Simulation summary

1. layered perovskite Sr2VO4, double counting: following, bands: r2scan, kelvin: 600: r²SCAN+DMFT at 600 K (remark: with mostly assumed scattering) κel (DMFT, PM phase, T = 600 K) 4.9 W m-1 K-1
2. hexagonal CrMnSi4 (space group P6_222, hexagonal), double counting: fixed, bands: r2scan, kelvin: 600: r²SCAN+DMFT at 600 K with a fixed double counting (remark: with mostly assumed scattering) κel (DMFT, PM phase, T = 600 K) 8.6 W m-1 K-1
3. tetragonal BaFe2As2 (space group I4/mmm, tetragonal), j: 0.5, double counting: fixed, bands: r2scan, kelvin: 600: r²SCAN+DMFT at 600 K with J = 0.5 eV and a fixed double counting (remark: with mostly assumed scattering) κel (DMFT, PM phase, T = 600 K) 8.8 W m-1 K-1
4. BaRu2Sb2 (space group I4/mmm), double counting: fixed, bands: r2scan, kelvin: 600: r²SCAN+DMFT at 600 K with a fixed double counting (remark: with mostly assumed scattering) κel (DMFT, PM phase, T = 600 K) 18.0 W m-1 K-1